Calculated properties

formula & case & theory & remark & result \\
\hline
reaction Ru(acac)2(CO)* → Ru(acac)(CO)* + acac* on Ru(10-15) & acac: acetylacetonate & rev-vdW-DF2 & this method missed its lab check; the barrier may be too low, as DFT didn't follow the whole path & activation barrier from the adsorbed reactant 0.33 eV \\
the reaction SiHOC(CF3)(CHC(CF3)(O))* → SiOC(CF3)(CHC(CF3)(O))* + H* on Cu(111) & - & optB88-vdW//rev-vdW-DF2 & the same calculation in rev-vdW-DF2 missed its lab check; a lower path, on which other bonds change too, may exist & activation barrier from the adsorbed reactant 0.72 eV \\
SiH₂Cl–H bond-breaking step SiH₃Cl* → SiH₂Cl* + H* on Si-terminated t-MoSi₂(112) with 9.7 CO nm⁻² preadsorbed & 1.24 nm² cell & rev-vdW-DF2 & this method missed its lab check on clean surfaces' barriers; the surface itself rearranges; the layer rearranges into a lower form than its reference; an adsorbed state may be short-lived; the layer has a lower arrangement that the search missed; counts from the reactant's rearranged layer; the top may be too high, as its layer is in a higher form than the reactant's; may include a further rebuilding of the surface; the top lies below the separated reactants or products & activation barrier from the adsorbed reactant 1.17 eV \\
the reaction Rh(Cp)* → Rh* + (Cp)* on Rh(100) & - & RPBE//rev-vdW-DF2 & - & activation barrier from the adsorbed reactant 1.29 eV \\
cyclo[CCHCHCHCH]* → cyclo[CCCHCHCH]* + H* on Al/Cu-terminated θ-CuAl₂(101) & - & RPBE//rev-vdW-DF2 & - & activation barrier from the adsorbed reactant 1.38 eV \\
Al–Cl bond cleavage in Al(N(CH₃)₂)3Cl* to give Al(N(CH₃)₂)3* and Cl* on the Al-terminated (101̄1) surface of Ni₂Al₃ & - & RPBE//rev-vdW-DF2 & - & activation barrier from the adsorbed reactant 0.58 eV \\
elementary step NH₃(ads) → NH₂(ads) + H(ads) on Mo(110) at a toluene precoverage of 1.1 nm⁻² & 1.75 nm² cell & rev-vdW-DF2 & this method missed its lab check on clean surfaces' barriers & activation barrier from the adsorbed reactant 0.67 eV; reverse activation barrier from the separately adsorbed products 1.62 eV \\
reaction Ir(cod)(Cp)* → Ir(cyclo[CCHCHCHCH])(cod)* + H* on Ir(111) precovered with 1.2 (Cp) per nm² & 1.61 nm² cell, cod: 1,5-cyclooctadiene & optB88-vdW//rev-vdW-DF2 & the same calculation in rev-vdW-DF2 missed its lab check on clean surfaces' barriers & activation barrier from the adsorbed reactant 0.36 eV \\
the reaction NiCp(NO)* → Ni(Cp)* + NO* on Ni/Si-terminated NiSi(111) precovered with 1.9 (Cp) per nm² & 1.54 nm² cell & RPBE//rev-vdW-DF2 & - & activation barrier from the adsorbed reactant 0.29 eV; energy of the transition state relative to the gas-phase reactant -0.72 eV \\
cleavage of iodine from surface-bound SiBr₂I₂, with SiBr₂I and I both staying adsorbed, on Mo₅Si₃(110) terminated by silicon & - & r2SCAN+rVV10//rev-vdW-DF2 & the same calculation in rev-vdW-DF2 missed its lab check; a much lower path may exist; DFT didn't follow the whole path & activation barrier from the adsorbed reactant 1.75 eV; energy of the transition state relative to the gas-phase reactant -0.67 eV \\
reaction Ru(acac)3* → Ru(acac)2* + acac* on Al-terminated RuAl(100) precovered with 11.2 H per nm² & 1.61 nm² cell, acac: acetylacetonate & r2SCAN+rVV10//rev-vdW-DF2 & the same calculation in rev-vdW-DF2 missed its lab check on clean surfaces' barriers & activation barrier from the adsorbed reactant 0.71 eV \\
transfer of one hydrogen atom from Rh(CH₂CHCH₂)(CO)₂* to the surface, leaving Rh(CH₂CHCH)(CO)₂*, on RhAl(110) (Al/Rh-terminated, 5.9 preadsorbed CH₃/nm²) & 1.01 nm² cell & rev-vdW-DF2 & this method missed its lab check on clean surfaces' barriers; the barrier may be too high, as the path starts above the reactants' lowest state; the layer rearranges into a higher form than its reference, and a lower one may exist & activation barrier from the adsorbed reactant 1.82 eV; energy of the transition state relative to the gas-phase reactant -0.35 eV; energy of the transition state less that on the clean surface, both relative to the gas 1.52 eV \\